First-principles data

When C2TiV2 [Immm, orthorhombic] is calculated with r2SCAN meta-GGA, the cell parameter a is 2.997 Å, the unit-cell edge length b is 4.007 Å and the length of lattice vector c is 9.202 Å.
When a neutral In monovacancy (next to 1 Ga and 3 Se) in Ga2InSe2Te [P1, triclinic] (36-atom cell, chemical potentials of the pure elements) is calculated with r2SCAN+rVV10, the defect formation energy is 2.87 eV.